DFT results

clean platinum (111) surface, reaction Hf(NMe2)4 → Hf(NMe2)3* + NMe2* (Hf(NMe2)4 = tetrakis(dimethylamido)hafnium) at a full inhibitor layer of butanethiol (bound by BuSH → C4H9S* + ½ H2; 5.4 per nm²), cell footprint 1.67 nm², gas pressure set to 10 Pa by transition-state theory on rev-vdW-DF2//r2SCAN+rVV10 (remark: not checked against measurements; a surface atom is drawn up, over an unknown barrier; from a constrained structure, not a true saddle; with estimated vibrations) → base-10 logarithm of the unimolecular rate constant from the adsorbed state in s⁻¹ at 250 °C -27.9
Si(100)-(2×1):H with one H per dimer atom, reaction Si-H* + SiH3(NSi2H6) → Si-NSi2H6* + SiH4, cell footprint 1.18 nm², gas pressure set to 10 Pa by transition-state theory on HSE06-D3(BJ)//r2SCAN+rVV10 (remark: r2SCAN+rVV10 missed its lab check on sticking probabilities; the saddle covers only part of the step; with estimated vibrations) → base-10 logarithm of the unimolecular rate constant from the adsorbed state in s⁻¹ at 250 °C -3.8
bare TiC(100) slab, reaction BuSH → C4H9S* + H* (by C-H scission; BuSH = butanethiol), cell footprint 1.21 nm², gas pressure set to 10 Pa by transition-state theory on rev-vdW-DF2//r2SCAN+rVV10 (remark: this method missed its lab check on sticking probabilities; with estimated vibrations) → base-10 logarithm of the unimolecular rate constant from the adsorbed state in s⁻¹ at 250 °C 2.3
amorphous WO3 with 4.1 OH per nm² (a model of tungsten's native oxide), reaction MoCl5 → MoCl4* + Cl* at a full inhibitor layer of bis(dimethylamino)dimethylsilane (bound by SiMe2(NMe2)2 + 2 H* → SiC4H13N* + C2H7N; 2.0 per nm²), 1.46 nm² cell, gas at 10 Pa by transition-state theory on rev-vdW-DF2//r2SCAN+rVV10 (remark: not checked against measurements; from a constrained structure, not a true saddle; one patch of a glass that a learned potential made; the reference layer relaxed to a lower form; with estimated vibrations) → base-10 logarithm of the unimolecular rate constant from the adsorbed state in s⁻¹ at 400 °C 8.7
wurtzite CoO(0001) with 5.7 bridging OH per nm² (a model of native cobalt oxide), reaction aniline → NHPh* + H* (by N-H scission), cell footprint 1.40 nm², gas pressure set to 10 Pa by transition-state theory on optB88-vdW//r2SCAN+rVV10 (remark: r2SCAN+rVV10 missed its lab check on sticking probabilities; a lower path may exist; includes a rearrangement of the surface; this method nearly closes the oxide's gap; with estimated vibrations) → base-10 logarithm of the unimolecular rate constant from the adsorbed state in s⁻¹ at 250 °C 4.6
a-Al₂O₃ with an OH site density of 7.2 sites/nm², reaction HCOOH → O2CH* + H* (by O-H scission), cell footprint 1.11 nm², gas pressure set to 10 Pa by transition-state theory on HSE06-D3(BJ)//r2SCAN+rVV10 (remark: r2SCAN+rVV10 missed its lab check on sticking probabilities; includes a surface proton's move; one patch of a glass that a learned potential made; the slab has a lower form; with estimated vibrations) → base-10 logarithm of the unimolecular rate constant from the adsorbed state in s⁻¹ at 250 °C 9.9
bare TiN(100), reaction RuCp2 → C10H9Ru* + H* (by C-H scission, on the surface's metal atoms; RuCp2 = bis(cyclopentadienyl)ruthenium) at a full inhibitor layer of butanal (bound by butanal → C4H7O* + ½ H2; 5.6 per nm²), 1.78 nm² cell, gas at 10 Pa by transition-state theory on rev-vdW-DF2//r2SCAN+rVV10 (remark: not checked against measurements; from a constrained structure, not a true saddle; its electronic state is in doubt; with estimated vibrations) → base-10 logarithm of the unimolecular rate constant from the adsorbed state in s⁻¹ at 250 °C -41.3
clean copper (111) surface, reaction Ru(EtCp)2 → Ru(EtCp)* + EtCp* (Ru(EtCp)2 = bis(ethylcyclopentadienyl)ruthenium) at a full inhibitor layer of trichloro(propyl)silane (bound by Si(nPr)Cl3 → SiC3H7Cl2* + Cl*; 2.0 per nm²), cell footprint 1.48 nm², gas pressure set to 10 Pa by transition-state theory on rev-vdW-DF2//r2SCAN+rVV10 (remark: not checked against measurements; a surface atom is drawn up, over an unknown barrier; from a constrained structure, not a true saddle; the inhibitors move aside, over an unknown barrier; with estimated vibrations) → base-10 logarithm of the unimolecular rate constant from the adsorbed state in s⁻¹ at 250 °C -10.5
clean tungsten (110) surface, reaction MoO2(acac)2 → MoO2(acac)* + acac* (MoO2(acac)2 = bis(acetylacetonato)dioxomolybdenum), cell footprint 1.48 nm², gas pressure set to 10 Pa by transition-state theory on optB88-vdW//r2SCAN+rVV10 (remark: r2SCAN+rVV10 missed its lab check on sticking probabilities; a higher saddle may lie on the way; other bonds change too; the adsorbed molecule has a nearly broken bond; with estimated vibrations) → base-10 logarithm of the unimolecular rate constant from the adsorbed state in s⁻¹ at 250 °C 8.6
Si₀.₅Ge₀.₅(100)-(2×1) with the dangling bond of each dimer atom saturated by one H, reaction Si-H* + SiMe3(NMe2) → Si-NMe2* + SiHMe3 (SiMe3(NMe2) = (dimethylamino)trimethylsilane), cell footprint 1.22 nm², gas pressure set to 10 Pa by transition-state theory on optB88-vdW//r2SCAN+rVV10 (remark: r2SCAN+rVV10 missed its lab check on sticking probabilities; one random arrangement of the alloy; with estimated vibrations) → base-10 logarithm of the unimolecular rate constant from the adsorbed state in s⁻¹ at 250 °C -2.4
β-phase Si₃N₄(0001) covered by 6.0 OH and 6.0 NH per nm², reaction O-[C4H12NSi]* + Ru(EtCp)2 → O-Ru(EtCp)* + [C4H12NSi]EtCp (Ru(EtCp)2 = bis(ethylcyclopentadienyl)ruthenium) at a full inhibitor layer of bis(dimethylamino)dimethylsilane (bound by SiMe2(NMe2)2 + H* → SiC4H12N* + C2H7N; 2.0 per nm²), less one molecule per cell,, cell footprint 1.50 nm², gas pressure set to 10 Pa by transition-state theory on rev-vdW-DF2//r2SCAN+rVV10 (remark: not checked against measurements; from a constrained structure, not a true saddle; the slab has a lower form; with estimated vibrations) → base-10 logarithm of the unimolecular rate constant from the adsorbed state in s⁻¹ at 250 °C -45.4
methylated amorphous SiO₂ as a model for SiOCH, with 2.8 Si–CH₃ nm⁻² and 1.4 OH nm⁻², reaction O-[C6H15Si]* + Ru(EtCp)2 → O-Ru(EtCp)* + [C6H15Si]EtCp (Ru(EtCp)2 = bis(ethylcyclopentadienyl)ruthenium) at a full inhibitor layer of butyl(dimethylamino)dimethylsilane (bound by SiMe2(nBu)(NMe2) + H* → SiC6H15* + C2H7N; 0.7 per nm²), cell footprint 1.45 nm², gas pressure set to 10 Pa by transition-state theory on HSE06-D3(BJ)//r2SCAN+rVV10 (remark: not checked against measurements; a higher saddle may lie on the way; from a constrained structure, not a true saddle; one patch of a glass that a learned potential made; the slab may have a lower form; with estimated vibrations) → base-10 logarithm of the unimolecular rate constant from the adsorbed state in s⁻¹ at 250 °C -24.7